Computed values

* Si3C2Sn in P3m1, trigonal: PBEsol volume 15.1 Å³/atom
* V-Mn-Au compound V2Mn3Au in P63/mmc, hexagonal, on the lattice of Nb2Mn3Au: r2SCAN density of states within about 0.4 eV of the Fermi level 1.169 states/eV per atom, shear modulus (Hill average) 62.06 GPa, Young's modulus (Hill average) 163.7 GPa, elastic constant C11 238.2 GPa, elastic constant C12 97.22 GPa, elastic constant C13 113.1 GPa
* Fe-Pt compound Fe2Pt in P-3m1, trigonal, at 10 GPa: PBEsol+SOC net moment 1.97 μB/atom
* titanium aluminum oxide Ti6Al2O in P-3m1, trigonal: vdW-DF3-opt1 volume 14.8 Å³/atom
* SnHg4S2Te3 in I4mm, tetragonal: vdW-DF density of states within about 0.2 eV of the Fermi level 0.370 states/eV per atom
* ditantalum boride in I4/mcm, tetragonal, -1.5% uniaxial strain along [100]: PET-OMat-S (machine-learned potential) energy relative to the unstrained cell 4.087 meV/atom, uniaxial stress, positive in tension -6.373 GPa
* TeOI2 in Pmmn: rev-vdW-DF2 density 5.069 g/cm³, mean distance to the nearest neighbour 2.455 Å, lattice constant a 4.270 Å, lattice constant b 13.89 Å, lattice constant c 4.390 Å, mean distance from the Te site to its first shell of neighbours 1.844 Å
* HgN4H8Cl2 in C2/m, monoclinic, on the lattice of ZnN4H8Cl2: HSE06 onset of strong absorption (10 per μm) 6.049 eV, reflectance at 589 nm 7.852 %, refractive index at 589 nm 1.779, extinction coefficient at 589 nm 0.000, refractive index at 193 nm 2.232, extinction coefficient at 193 nm 0.340
* BeSn2HgSe4 in P2/m: PBEsol density of states within about 0.2 eV of the Fermi level 0.253 states/eV per atom
* iron cobalt aluminum carbide Fe2CoAlC in P4/mmm, tetragonal: LDA (remark: doubtful) volume 9.7 Å³/atom
* W-Rh-Al compound WRh2Al in P4/mmm, tetragonal: HSE06 calculated band gap 0.00 eV
* Mg-Zr-Co-In compound MgZrCoIn in P42/mmc, tetragonal: PBEsol calculated band gap 0.00 eV